First-principles data

At the HSE06 level, Pd7In (space group I4/mmm) shows a lowest zone-centre optic mode frequency (negative when imaginary) of 91.48 1/cm.

According to r2SCAN, SrPb<sub>5</sub>Te<sub>6</sub> (space group C2/m) ((010) plane strained biaxially by +4.5%) has a lowest zone-centre optic mode frequency (negative when imaginary) of -51.72 1/cm, a relative permittivity ε<sub>r</sub> (electronic contribution, averaged over directions) of 15.81 and a polarization-averaged long-wavelength refractive index of 3.976.

At the PBEsol level, Al5P2As3 (space group I-4m2) (+1% biaxial strain in the (110) plane) shows a lowest zone-centre optic mode frequency (negative when imaginary) of 74.49 1/cm, a relative permittivity ε<sub>r</sub> (electronic contribution, averaged over directions) of 9.054 and a polarization-averaged long-wavelength refractive index of 3.009.

At the r2SCAN level, CdZn5S4Se2 (space group P3m1) (+4.5% shear strain between [0001] and [11-20]) shows a lowest zone-centre optic mode frequency (negative when imaginary) of 30.65 1/cm, a relative permittivity ε<sub>r</sub> (electronic contribution, averaged over directions) of 5.780 and a polarization-averaged long-wavelength refractive index of 2.404.

According to BLYP, BaLuO6I (space group P312) has a lowest zone-centre optic mode frequency (negative when imaginary) of 69.86 1/cm.

At the PBEsol level, ScZn<sub>2</sub>SbO<sub>6</sub> (space group R3) (+3.6% axial strain in the [0001] direction) shows a lowest zone-centre optic mode frequency (negative when imaginary) of 86.69 1/cm, a relative permittivity ε<sub>r</sub> (electronic contribution, averaged over directions) of 4.732, a polarization-averaged long-wavelength refractive index of 2.175 and a birefringence Δn (n<sub>e</sub> − n<sub>o</sub>) of 0.003.

According to PBEsol, Al<sub>4</sub>N<sub>3</sub>P (space group P-43m) (pressurized to 16 GPa) has a lowest zone-centre optic mode frequency (negative when imaginary) of 230.9 1/cm.

According to r2SCAN, Tl<sub>2</sub>ZrF<sub>6</sub> (space group P-3m1) ((0001) plane strained biaxially by +1%) has a lowest zone-centre optic mode frequency (negative when imaginary) of 21.16 1/cm, a relative permittivity ε<sub>r</sub> (electronic contribution, averaged over directions) of 2.890, a polarization-averaged long-wavelength refractive index of 1.700 and a birefringence Δn (n<sub>e</sub> − n<sub>o</sub>) of -0.037.

According to BEEF-vdW, CuAl2-type Ta<sub>2</sub>Ni has a lowest zone-centre optic mode frequency (negative when imaginary) of 70.54 1/cm.

At the PET-OMAD-S (machine-learned potential) level, Cu3Au-type Pt<sub>3</sub>In (+2.25% [111] uniaxial strain, lateral dimensions fixed) shows a lowest zone-centre optic mode frequency (negative when imaginary) of 97.68 1/cm.

According to PET-OMat-S (machine-learned potential), EuMn<sub>2</sub>P<sub>2</sub> (space group P-3m1) has a lowest zone-centre optic mode frequency (negative when imaginary) of 127.9 1/cm.

According to r2SCAN, ordered In<sub>0.5</sub>Ga<sub>0.5</sub>P<sub>0.5</sub>Sb<sub>0.5</sub> (space group R3m) has a lowest zone-centre optic mode frequency (negative when imaginary) of 34.80 1/cm.